We ran r²SCAN on substitutional Cu on the Ta site in amorphous Ta50N32O18 (site average) (remark: not checked against measurements; a learned potential made the glass; only 2 sites gave a value; sites were chosen for an easy hop of the host's atom) and found that its binding energy to a neighbouring Ta vacancy (positive if they attract) is -0.06 eV.
When substitutional Na on the Ta site in amorphous Ta39Al14N47 (site average) is calculated with r²SCAN (remark: not checked against measurements; a learned potential made the glass; only 2 sites gave a value; sites were chosen for an easy hop of the host's atom), the binding energy to a neighbouring Ta vacancy (positive if they attract) is -0.70 eV, the barrier to hop into a neighbouring Ta vacancy is 0.53 eV and the activation energy of the vacancy hop relative to Ta's own (barrier difference less binding) is -0.33 eV.
We ran PBEsol on r2SCAN geometries on substitutional Pt on the Ta site in amorphous TaC (site average) (remark: not checked against measurements; a learned potential made the glass; some hops don't start from their lowest state; only 2 sites gave a value; sites were chosen for an easy hop of the host's atom) and found that its binding energy to a neighbouring Ta vacancy (positive if they attract) is -0.17 eV.
We ran r²SCAN on substitutional K on the Ta site in amorphous Ta39Al14N47 (site average) (remark: not checked against measurements; a learned potential made the glass; some hops don't start from their lowest state; some hops differ from the host atom's; only 2 sites gave a value; sites were chosen for an easy hop of the host's atom) and found that its binding energy to a neighbouring Ta vacancy (positive if they attract) is -0.19 eV.
We ran PBEsol on r2SCAN geometries on substitutional Pd on the Ta site in amorphous Ir45Ta55 (site average) (remark: not checked against measurements; a learned potential made the glass; only 1 site gave a value; sites were chosen for an easy hop of the host's atom) and found that its binding energy to a neighbouring Ta vacancy (positive if they attract) is -0.36 eV and its barrier to hop into a neighbouring Ta vacancy is 0.32 eV.
We ran r²SCAN on substitutional Bi on the Ta site in amorphous Ru37Ta37N26 (site average) (remark: not checked against measurements; a learned potential made the glass; some hops differ from the host atom's; only 2 sites gave a value; sites were chosen for an easy hop of the host's atom) and found that its binding energy to a neighbouring Ta vacancy (positive if they attract) is 0.32 eV and its activation energy of the vacancy hop relative to Ta's own (barrier difference less binding) is -1.05 eV.
When substitutional Bi on the Ta site in amorphous Ta50Si20N30 (site average) is calculated with r²SCAN (remark: not checked against measurements; a learned potential made the glass; some hops differ from the host atom's; sites were chosen for an easy hop of the host's atom), the binding energy to a neighbouring Ta vacancy (positive if they attract) is 1.13 eV.
We ran r²SCAN on substitutional Nb on the Ta site in amorphous Ta4N (site average) (remark: not checked against measurements; a learned potential made the glass; sites were chosen for an easy hop of the host's atom) and found that its binding energy to a neighbouring Ta vacancy (positive if they attract) is 0.06 eV, its barrier to hop into a neighbouring Ta vacancy is 0.64 eV and its activation energy of the vacancy hop relative to Ta's own (barrier difference less binding) is -0.20 eV.
When substitutional Be on the Ta site in amorphous TaC (site average) is calculated with r²SCAN (remark: not checked against measurements; a learned potential made the glass; some hops don't start from their lowest state; some hops differ from the host atom's; only 1 site gave a value; sites were chosen for an easy hop of the host's atom), the binding energy to a neighbouring Ta vacancy (positive if they attract) is -0.82 eV and the activation energy of the vacancy hop relative to Ta's own (barrier difference less binding) is -0.51 eV.
We ran RPBE on r2SCAN geometries on substitutional Rh on the Ta site in amorphous Ta39Al14N47 (site average) (remark: not checked against measurements; a learned potential made the glass; only 1 site gave a value; sites were chosen for an easy hop of the host's atom) and found that its binding energy to a neighbouring Ta vacancy (positive if they attract) is -0.39 eV and its activation energy of the vacancy hop relative to Ta's own (barrier difference less binding) is 0.11 eV.
When La on Ta's site in amorphous Ta40W35Si25 (mean over sites) is calculated with RPBE on r2SCAN geometries (remark: not checked against measurements; a learned potential made the glass; only 1 site gave a value; sites were chosen for an easy hop of the host's atom), the binding energy to a neighbouring Ta vacancy (positive if they attract) is 1.85 eV.
When substitutional Zr on the Ta site in amorphous TaB2 (site average) is calculated with RPBE on r2SCAN geometries (remark: not checked against measurements; a learned potential made the glass; sites were chosen for an easy hop of the host's atom), the binding energy to a neighbouring Ta vacancy (positive if they attract) is 0.18 eV, the barrier to hop into a neighbouring Ta vacancy is 1.70 eV and the activation energy of the vacancy hop relative to Ta's own (barrier difference less binding) is -0.31 eV.
When substitutional Be on the Ta site in amorphous Cu50Ta50 (site average) is calculated with RPBE on r2SCAN geometries (remark: not checked against measurements; a learned potential made the glass; only 2 sites gave a value; sites were chosen for an easy hop of the host's atom), the binding energy to a neighbouring Ta vacancy (positive if they attract) is -0.32 eV and the barrier to hop into a neighbouring Ta vacancy is 0.32 eV.
When Zr on Ta's site in amorphous Ru37Ta37N26 (mean over sites) is calculated with PBEsol on r2SCAN geometries (remark: not checked against measurements; a learned potential made the glass; only 2 sites gave a value; sites were chosen for an easy hop of the host's atom), the binding energy to a neighbouring Ta vacancy (positive if they attract) is -0.09 eV, the barrier to hop into a neighbouring Ta vacancy is 1.25 eV and the activation energy of the vacancy hop relative to Ta's own (barrier difference less binding) is -0.22 eV.
We ran RPBE on r2SCAN geometries on substitutional Au on the Ta site in amorphous Ir45Ta55 (site average) (remark: not checked against measurements; a learned potential made the glass; only 1 site gave a value; sites were chosen for an easy hop of the host's atom) and found that its binding energy to a neighbouring Ta vacancy (positive if they attract) is -0.04 eV and its barrier to hop into a neighbouring Ta vacancy is 0.06 eV.